DFT results

Task: estimate the TPSS result for tetragonal barium titanate (+1% strain along [001], no Poisson relaxation) (remark: doubtful).
Answer: electron effective mass m* 0.67 m₀
When BaTiO3 (P4mm) is measured, the electron mass is 6.5 m_e (n-type).